wurtzite-structure AlN with 8.33% of its cation sites occupied by Lu, (0001) film, +1% biaxial strain, Al₄₄Lu₄N₄₈ SQS cell, homogeneous polarization switching via the h-BN-like structure / PBEsol (remark: not checked against measurements) / switching barrier: 290.3 meV per formula unit / energy of the reversed state relative to the start, with the dopants left in place: 0.2 meV per formula unit / spontaneous polarization (half the charge switched along c): 121.8 μC/cm²
clean C54 TiSi₂(001) surface, Mo atom (bonded to 6 F, and to 2 Si of the surface) of intact adsorbed MoF6, adsorbed at a surface density of 0.64 × 10¹⁴ per cm² / PBEsol ΔSCF on r²SCAN+rVV10 geometries (remark: its lab check passed, but had no case like this; the thin slab distorts; the surface is metastable, as it has a lower form; partly dissociated, with a bond stretched by over 18%; its calibration, in a metal, may not carry over; at best metastable, as a reacted form is lower; a bond of the surface opens; less sure for a transition metal in a compound) / core-level Mo 3d5/2 binding energy (from the Fermi level, calibrated to one measured line): 229.11 eV
a-InGaZnO₄ (cooling rate 270 K/ps), In atom (with a share of the trapped electrons; neighbours O at 2.09, 2.10 and 2.15 Å; nearest metal In at 2.68 Å; 1.49 Å from the defect) at an O vacancy (charge 0; the missing O was bonded to 3 In and 1 Ga; nearest metals In at 1.5 Å, In at 2.1 Å, In at 2.4 Å, Ga at 2.8 Å and In at 3.7 Å) / HSE06 ΔSCF on r²SCAN geometries (remark: not checked against measurements; a learned potential made the glass) / core-level In 3d binding-energy shift (relative to its element's mean in the defect-free film): 0.26 eV
reaction HF + SiF₃(OSiF₃) → SiF₄ + SiF₃(OH) in aqueous solution, pure water as a continuum only, non-dissociated solutes at 1 mol/L / ωB97M-V/C-PCM//B3LYP-D4 (remark: checked against only a few measurements) / Gibbs energy of reaction at 25 °C: -23.8 kJ/mol
As in place of one Al atom 2.3 Å below the Al-terminated θ-CuAl2(001) surface / rev-vdW-DF2 (remark: metastable, as the impurity lies lower away from the site) / height of As above the clean surface's top atoms: -2.20 Å / displacement of As from the lattice site: 0.09 Å / distance from As to the nearest Cu: 2.60 Å / distance from As to the nearest Al: 2.63 Å / Bader charge of As: -0.86 e / largest displacement of a host atom: 0.21 Å
gaseous SnCl2I2⁻, doublet, anion of: dichlorodiiodotin / ωB97X-D3(BJ) / Hirshfeld charge on the Sn atom: 0.27 e / Hirshfeld charge on each Cl atom: -0.31 e / Hirshfeld charge on each I atom: -0.33 e / Hirshfeld spin population on the Sn atom: 0.29 / Hirshfeld spin population on each Cl atom: 0.06 / Hirshfeld spin population on each I atom: 0.29
cubic NaO₄Pd₃ in Pm3̄n, after r2SCAN structural relaxation / LAK + Boltzmann transport with a constant mean free path (remark: not checked against measurements) / transverse orbital magnetoresistance Δρ/ρ (averaged over three axes, with field times mean free path at 100 T nm): 1.1 % / transverse orbital magnetoresistance Δρ/ρ (averaged over three axes, with field times mean free path at 1000 T nm): 32 % / longitudinal orbital magnetoresistance Δρ/ρ (averaged over three axes, with field times mean free path at 100 T nm): 0.27 % / longitudinal orbital magnetoresistance Δρ/ρ (averaged over three axes, with field times mean free path at 1000 T nm): 3.9 %
cubic CoSi₂ in Fm3̄m, unsupported (100) film with a thickness of 0.44 nm, made, 3 atomic layers, Si-terminated on both sides, T = 300 K, transport along [001] / PBEsol on rescaled r²SCAN geometries (remark: not checked against measurements) / ballistic conductance per width: 7.78 G₀/nm / ballistic conductance per cross-sectional area: 1.36 ×10¹⁵ S/m² / ratio to the bulk's ballistic conductance per area: 1.69 / ratio to the bulk's conductivity (at the same constant relaxation time): 1.74
3-layer stack of WSi2N4 in AbBcBbA CaAbAaC AbBcBbA stacking, sites labeled bottom to top, uppercase for anions and lowercase for cations / HSE06 on r²SCAN+rVV10 geometries (remark: not checked against measurements) / share of the conduction band minimum on layer 2 from the bottom: 0.00 % / share of the conduction band minimum on layer 3 from the bottom: 50 %
the gas-phase reaction cyclo[CH2CH2CH2CH2CH2CH2] → cyclo[CH2CH2CH2CH2CH2CH] + H / PBE0-D3(BJ) / reaction enthalpy at 298 K: 395.0 kJ/mol / reaction entropy at 298 K and 1 bar: 141 J/(mol K)
reaction Rh(CH2CHCHCH2)(Cp)* + O* → Rh(CH2CHCHCH)(Cp)* + OH* on Rh(111) / harmonic transition-state theory on RPBE//rev-vdW-DF2 / log10 of the forward rate constant in s⁻¹ (200 °C, per site at unit coverages): -4.7 / log10 of the forward rate constant in s⁻¹ (300 °C, per site at unit coverages): -1.7 / log10 of the forward rate constant in s⁻¹ (400 °C, per site at unit coverages): 0.5 / log10 of the backward rate constant in s⁻¹ (300 °C, per site at unit coverages): -5.4
polar orthorhombic HfO₂ with Si substituting for 6.25% of the cations, zero external stress, random alloy modelled by one Hf₃₀Si₂O₆₄ SQS / LDA (remark: not checked against measurements) / lattice constant a: 5.207 Å / lattice constant b: 4.948 Å / lattice constant c: 4.970 Å
the gas-phase ion-pair formation e⁻ + Mg(NH2)(NEtMe) → Mg(NH2)⁻ + NEtMe⁺ (rearranged) + e⁻ / r²SCAN-D4//ωB97X-D3(BJ) (remark: not checked against measurements) / thermochemical threshold energy at 0 K: 7.14 eV
methylated amorphous SiO2 (a model of SiOCH), with 2.8 Si-CH3 and 1.4 OH per nm², reaction Si(nBu)(OH)3 → C4H11O3Si* + H* (by O-H scission, opening one of the surface's Si-O bonds; Si(nBu)(OH)3 = butyltrihydroxysilane), 1.45 nm² cell, gas at 10 Pa / transition-state theory on optB88-vdW//r²SCAN+rVV10 (remark: r2SCAN+rVV10 missed its lab check on sticking probabilities; one patch of a glass that a learned potential made; the product can fall back, so it assumes a further step that takes 1 s; the slab may have a lower form) / log10 of the net rate per site in s⁻¹, ignoring competing reactions (150 °C): 0.9 / log10 of the net rate per site in s⁻¹, ignoring competing reactions (250 °C): -1.4 / log10 of the net rate per site in s⁻¹, ignoring competing reactions (350 °C): -3.7 / log10 of the net rate per site in s⁻¹, ignoring competing reactions (450 °C): -5.3
one Sb atom on free-standing pristine monolayer 1T-HfS2, where it lands / r²SCAN+rVV10 / Bader charge of Sb: 0.37 e / Hirshfeld moment of Sb: 0.81 μB / net spin moment: 1 μB / shortest Sb-S distance: 2.42 Å / shortest Sb-Hf distance: 3.01 Å
bare α-Al2O3(0001), ligand transfer O* + COCl2 → O-COCl* + Cl*, which hands Cl to a top Al atom (originally bonded to 3 O), 1.37 nm² cell / ωB97M-V//r²SCAN+rVV10 (remark: not checked against measurements; the barrier may be largely the molecule's release from another site) / activation barrier (from the adsorbed state): 0.92 eV / transition-state energy (relative to the separated reactants): -0.08 eV / reverse barrier: 2.37 eV
C vacancy near the interface of SiO2 on 4H-SiC(1-100), site coordinated to 4 Si in the 4H-SiC layer, at a distance of 5.6 Å from interface 1 / TASK (remark: one site in one model; a metastable level in HSE06; not converged with the cell's size; an unsure charge correction; the same calculation in HSE06 missed its lab check) / transition level above valence band of 4H-SiC (0/-2): 1.91 eV / transition level above valence band of 4H-SiC (-1/-2): 1.37 eV / transition level above valence band of 4H-SiC (-2/-3): 2.12 eV
the gas-phase abstraction IrCl3 + CH3 → IrCl2 + CH3Cl / PBE0-D3(BJ)//ωB97X-D3(BJ) (remark: the same calculation in ωB97M-V missed its lab check on transition metals' reaction enthalpies; strong spin-orbit coupling is left out) / reaction enthalpy at 298 K: -105.1 kJ/mol
cubic Al in Fm3̄m, interstitial N paired with Mn substituting for Al, 108-site supercell, pair separation 3.43 Å, 2 common host neighbors, N coordinated by 4 Al / RPBE on rescaled r²SCAN geometries (remark: not checked against measurements; takes r2SCAN's k-mesh correction, which is too large for this functional; may not be converged with the k-mesh) / binding energy (positive if they attract): -0.060 eV
orthorhombic CaIn₄Pd in Cmcm, r²SCAN meta-GGA geometry, axes labelled b, c, a from longest to shortest / LAK + Boltzmann transport with a constant mean free path (remark: not checked against measurements) / transverse orbital magnetoresistance Δρ/ρ (averaged over three axes, with field times mean free path at 100 T nm): 3.2 % / transverse orbital magnetoresistance Δρ/ρ (averaged over three axes, with field times mean free path at 1000 T nm): 69 % / longitudinal orbital magnetoresistance Δρ/ρ (averaged over three axes, with field times mean free path at 100 T nm): 1.3 % / longitudinal orbital magnetoresistance Δρ/ρ (averaged over three axes, with field times mean free path at 1000 T nm): 18 %
a-SiO₂/a-InGaZnO₄ stack (model 2), Ga atom (bonded to 5 O at 1.87 to 2.02 Å; 1.1 Å into the amorphous InGaZnO4 from the interface) in a stack / HSE06 (remark: one small model of the interface) / intrinsic-atomic-orbital (IAO) charge of Ga (ground state): 1.05 e
amorphous hydrogenated silicon nitride (SiN:H) with 20 atomic percent hydrogen (simulation cell Si₄₄N₆₂H₂₆), reaction Si-N + H2 → Si-H + H-N of one molecule with one Si-N bond, attack at the Si of one SiN4 unit, 1.71 Å bond taken as typical, leaving N shared by 3 Si at 111° and 131° to this bond / r²SCAN+rVV10 (remark: the glass is a bond-switching model) / zero-point correction to the energy of the molecule beside the bond before it reacts (relative to the free gas and the empty glass): 0.14 eV
parallel heterobilayer of PtSe₂ on HfS₂ with AbC AbC stacking, stacking notation starts at the bottom, capitals mark anions, common in-plane lattice imposed on the layers / HSE06 on r²SCAN+rVV10 geometries (remark: not checked against measurements) / valence band maximum relative to the vacuum above (at Γ): -6.025 eV / share of the valence band maximum on layer 1 from the bottom: 0.00 % / share of the valence band maximum on layer 2 from the bottom: 100 % / conduction band minimum relative to the vacuum above (at M): -4.972 eV / share of the conduction band minimum on layer 1 from the bottom: 100 % / share of the conduction band minimum on layer 2 from the bottom: 0.00 %
Al atom dissolved interstitially in amorphous Ru₃₇Ta₃₇N₂₆, relaxed from the largest voids, site-averaged / RPBE on r²SCAN geometries (remark: not checked against measurements; a learned potential made the glass) / solution energy (against bulk Al): 0.11 eV